Simulation summary

1. bare α-Al2O3(0001), ligand transfer O* + Hacnac → O-H* + acnac* (acnac = 4-iminopent-2-en-2-olate), which hands acnac to a top Al atom (originally bonded to 3 O), 1.37 nm² cell: transition-state theory on rev-vdW-DF2//r2SCAN+rVV10 (remark: not checked against measurements) log10 of the rate constant of crossing the barrier in s⁻¹ (from the adsorbed state, 150 °C) 9.6, log10 of the rate constant of crossing the barrier in s⁻¹ (from the adsorbed state, 250 °C) 10.3, log10 of the rate constant of crossing the barrier in s⁻¹ (from the adsorbed state, 350 °C) 10.7
2. hydroxylated rutile SnO2(110), with 4.7 terminal OH and 4.7 bridging OH per nm², etch step *Sn + *OH + HCl(g) + H2O(g) → *Sn-Cl + H2O(g) + H2O(g) (HCl turning OH into H2O, with H2O as the proton's relay), 1.29 nm² cell: transition-state theory on r2SCAN+rVV10 (remark: not checked against measurements; a barrierless path may exist; may be too low, as electrons may enter the slab's coarsely sampled conduction band; sensitive to the slab's thickness; the products lie above the transition state) log10 of the rate constant of crossing the barrier in s⁻¹ (from an intermediate, 25 °C) 1.0, log10 of the rate constant of crossing the barrier in s⁻¹ (from an intermediate, 250 °C) 6.0, log10 of the rate constant of crossing the barrier in s⁻¹ (from an intermediate, 600 °C) 8.6